DFT results

| Crystal | Space group | System | Theory | Remark | Energy of substitution [eV] |
|---|---|---|---|---|---|
| Pb2Sn4S3Se3 | Pm | P at the Se position (P_Se) (site 1 of 3), on 1 of 6 sublattice sites | PBE | doubtful: it includes the strain energy of another functional's geometry | 1.20 |
| Hf2ZrTiO8 | Pmm2 | F substituting for O (site 2 of 6), 1 in 16 | PW91 | - | 0.61 |
| beryllium selenide BeSe | P63mc | Bi at the Se position (Bi_Se), (0001)-oriented, in-plane biaxial strain of -3%, 1 of 18 sites doped | SevenNet-l3i5 (machine-learned potential) | - | 3.42 |
| lanthanum copper silicide La2CuSi3 | P-6m2 | Ba at the La position (Ba_La), on 1 of 8 sublattice sites | PET-MAD-S 1.6 (machine-learned potential) | - | 1.16 |
| GeSi2N4 | Cc | O substituting for N (site 4 of 4), 1 in 16 | r2SCAN | doubtful: it includes the strain energy of another functional's geometry | 0.98 |
| yttrium scandium gallium nitride Y2ScGaN4 | R-3m | Ca at the Y position (Ca_Y), on 1 of 8 sublattice sites | PET-MAD-S 1.6+D3(BJ) (machine-learned potential) | - | 1.94 |
| Au-Cu-Sn compound Au2CuSn3 | P-3m1 | Pb at the Sn position (Pb_Sn) (site 1 of 3), on 1 of 18 sublattice sites | MACE-MPA-0 (machine-learned potential) | - | 0.29 |
| rhombohedral CsGeBr3 | R3m | Ga at the Ge position (Ga_Ge), on 1 of 7 sublattice sites | PET-OMAD-S (machine-learned potential) | - | -0.13 |
| W4S7Se | P3m1 | As at the S position (As_S) (site 7 of 7), on 1 of 21 sublattice sites | LDA | doubtful: it includes the strain energy of another functional's geometry | 2.20 |
| rock-salt InN | Fm-3m | Sb substituting for In, 1 in 16 | PBEsol | doubtful | 1.29 |
| SbI3Cl8 | P-1 | O at the Cl position (O_Cl) (site 2 of 4), on 1 of 24 sublattice sites | r2SCAN+D3(BJ) | doubtful | 1.09 |
| Hg2SeTe | P3m1 | Au at the Hg position (Au_Hg) (next to 3 Se and 1 Te), on 1 of 18 sublattice sites | PET-OMat-S (machine-learned potential) | - | 0.62 |